Sn3Br2I4 (P-3m1, #164); DFT-HSE06; calculated maximum gap around the Fermi energy 2.264 eV; calculated energy separation between the highest filled and lowest empty states 2.264 eV
NaAlP2S6 (Fdd2), neutral Al-on-Na antisite, 40-atom cell; DFT-r2SCAN; calculated maximum gap around the Fermi energy 1.550 eV; calculated energy separation between the highest filled and lowest empty states 1.234 eV